With revTPSS, we obtain for MgFePt2 [P4/mmm] (+0.5% biaxial strain in the (001) plane) a mean atomic volume of 14.5 Å³ per atom. With optB86b-vdW, we obtain for HfZrCSb [P-6m2] a mean atomic volume of 17.5 Å³ per atom.